{"formula": "wurtzite GaN", "sg": "P63mc", "case": "Mn–Si complex (Mn_{Ga}–Si_{Ga}), charge +1, Cs symmetry, local vibrational mode: the highest of 8, mainly a stretch of N-Si", "xc": "HSE06 at r²SCAN's lattice", "mode frequency (harmonic) [cm⁻¹]": 809}
{"formula": "zinc-blende GaP", "case": "O–H complex (O_{P}–H_{i}), charge +2, Cs symmetry, local vibrational mode: the 4th highest of 4, in a phonon gap", "xc": "r²SCAN", "remark": "its lab check passed, but had no case like this", "mode frequency (harmonic) [cm⁻¹]": 295, "harmonic vibrational frequency with ¹⁸O substituted for ¹⁶O at the defect O atom [cm⁻¹]": 284}
{"formula": "A-La2O3", "case": "N–Si complex (N_{O}–Si_{La}), charge -2, at a 6-fold site of O, C1 but nearly Cs symmetry, local vibrational mode: the 3rd highest of 3, mainly a stretch of O-Si", "xc": "HSE06 at r²SCAN's lattice", "remark": "its lab check passed, but had no case like this", "mode frequency (harmonic) [cm⁻¹]": 608}
{"formula": "hydroxylated (001) surface of monoclinic ZrO2 with 7.5 bridging OH groups per nm²", "case": "gain peak (mostly the bend of OH bonded to two Zr) in the infrared difference spectrum (after less before, reacting groups only, field normal to the surface, 20 cm-1 line width) of the step O-H* + SiMe3(NMe2) → O-SiMe3* + HNMe2, slab model with a cell area of 1.1 nm²", "xc": "r²SCAN+rVV10", "remark": "such values missed their lab check in r2SCAN+rVV10; the product may have lower forms", "harmonic normal-mode frequency [cm⁻¹]": 1081}
{"formula": "a-SiO2 with 4.1 surface OH sites per nm²", "case": "band of the N-C stretch of CH2 bonded to C and N (mixed with the rock of CH3 bonded to C; C-C stretch of CH3 bonded to C; the 3rd highest in wavenumber of 3 such; one mode per cell) at the reacting site before the step O-H* + O-Hf(NEtMe)3* → (O)2Hf(NEtMe)2* + HNEtMe (earlier: Hf(NEtMe)4 binds at O-H and loses NEtMe as HNEtMe), slab model with a cell area of 1.5 nm²", "xc": "rev-vdW-DF2", "remark": "such values missed their lab check in r2SCAN+rVV10; one small patch, and a learned potential made the glass", "harmonic normal-mode frequency [cm⁻¹]": 862}
{"formula": "(-111) facet of monoclinic HfO2 hydroxylated to 2.3 terminal and 2.3 bridging OH sites per nm²", "case": "band of the Hf-O stretch of OH bonded to two Hf (mixed with the bend of OH bonded to two Hf; one mode per cell) at the reacting site after the step O-H* + O-Hf(OH)3* → (O)2Hf(OH)2* + H2O (earlier: HfCl4 binds at O-H and loses Cl as HCl, then H2O replaces the grafted group's Cl with OH, releasing HCl (three times)), slab model with a cell area of 1.3 nm²", "xc": "GGA-PBEsol", "remark": "such values missed their lab check in r2SCAN+rVV10; the product may have lower forms", "harmonic normal-mode frequency [cm⁻¹]": 578}
{"formula": "bare Ru(0001)", "case": "band of the symmetric N-C stretch of CH3 bonded to N (one mode per cell) at the reacting site before the step SiMe3* → SiMe2* + Me* (earlier: SiMe3(NMe2) dissociates at its bond to NMe2), 1.0 nm² cell", "xc": "r²SCAN+rVV10", "remark": "such values missed their lab check in r2SCAN+rVV10", "harmonic normal-mode frequency [cm⁻¹]": 926, "harmonic wavenumber after deuteration (H → D) [cm⁻¹]": 808}
{"formula": "adsorbate-free Ge(100) with tilted dimers in a p(2×2) arrangement", "case": "band of the C-H stretch of CH3 bonded to C (one mode per cell) at the reacting site after the step Hf(NEtMe)4 → Hf(NEtMe)3* + NEtMe*, slab model with a cell area of 1.3 nm²", "xc": "r²SCAN+rVV10", "remark": "the product may have lower forms", "harmonic normal-mode frequency [cm⁻¹]": 3068, "Morse estimate of the anharmonic vibrational wave number [cm⁻¹]": 2935, "harmonic wavenumber after deuteration (H → D) [cm⁻¹]": 2263}
{"formula": "bare (110) facet of InAs", "case": "band of the symmetric C-H stretch of CH3 bonded to N (one mode per cell) at the reacting site after the step SiMe3(NMe2) → SiMe3* + NMe2*, slab model with a cell area of 1.6 nm²", "xc": "rev-vdW-DF2", "remark": "the product may have lower forms", "harmonic normal-mode frequency [cm⁻¹]": 2804}
{"formula": "a-InGaZnO4 with 6.9 surface OH sites per nm²", "case": "band of the O-H stretch of hydrogen-bonded OH bonded to Ga and In (one mode per cell) at the reacting site before the step O-SiH3* + H2O → O-SiH2(OH)* + H2 (earlier: SiH3(NiPr2) binds at O-H and loses NiPr2 as HNiPr2), slab model with a cell area of 1.2 nm²", "xc": "r²SCAN+rVV10", "remark": "such values missed their lab check in r2SCAN+rVV10; one small patch, and a learned potential made the glass", "harmonic normal-mode frequency [cm⁻¹]": 3379, "harmonic wavenumber after deuteration (H → D) [cm⁻¹]": 2465}
{"formula": "α-Al2O3", "case": "C–Ga complex (C_{Al}–Ga_{Al}), charge +3, C1 symmetry, local vibrational mode: the highest of 3", "xc": "HSE06 at r²SCAN's lattice", "remark": "its lab check passed, but had no case like this", "mode frequency (harmonic) [cm⁻¹]": 1461}
{"formula": "zinc-blende AlAs", "sg": "F-43m", "case": "C–Te complex (C_{As}–Te_{As}), charge 0, Cs symmetry, local vibrational mode: the 2nd highest of 13 found about its light atoms", "xc": "HSE06 at r²SCAN's lattice", "remark": "further local modes may be missing", "harmonic mode frequency ω (64-site supercell, Brillouin zone sampled at one point) [cm⁻¹]": 625}
{"formula": "diamond (C)", "case": "B–Mg complex (B_{C}–Mg_{C}), charge -1, C3v symmetry, local vibrational mode: the only one, 2-fold degenerate", "xc": "HSE06 at r²SCAN's lattice", "mode frequency (harmonic) [cm⁻¹]": 1419}
{"formula": "zinc-blende AsGa", "case": "Si–Te complex (Si_{As}–Te_{As}), charge 0, Cs symmetry, local vibrational mode: the 2nd highest of 3", "xc": "RPBE at r²SCAN's lattice", "harmonic mode frequency ω (64-site supercell, Brillouin zone sampled at one point) [cm⁻¹]": 405}
{"formula": "Si(001)-2×1 with adsorbed H on all spectator sites", "case": "band of the antisymmetric Ge-H stretch of GeH3 bonded to Si (2 modes per cell) at the reacting site after the step Ge2H6(g) → GeH3* + GeH3* (at the two atoms of one dimer (bare Si and bare Sn)), slab model with a cell area of 2.4 nm²", "xc": "rev-vdW-DF2", "remark": "the product may have lower forms", "intensity-weighted mean harmonic frequency [cm⁻¹]": 2056}
{"formula": "bare Al(111)", "case": "band of the C-C stretch of CH bonded to two C (mixed with the bend of CH bonded to two C; the 3rd highest in wavenumber of 4 such; one mode per cell) at the reacting site after the step RuCp2 → Ru(C5H5)* + C5H5*, 1.1 nm² cell", "xc": "GGA-PBEsol", "remark": "such values missed their lab check in r2SCAN+rVV10; the product may have lower forms", "harmonic normal-mode frequency [cm⁻¹]": 1113}